| Crystal | Space group | Theory | Result |
|---|---|---|---|
| triclinic bismuth tungsten oxide (Bi17W3O34) | No. 1 | HSE06, on the structure from r2SCAN+U, of the electrons alone, at long wavelengths | birefringence 0.083; n 2.290 |
| niobium gallium carbide MAX phase | - | DFT-r2SCAN | formation energy from the elements -0.60 eV atom⁻¹ |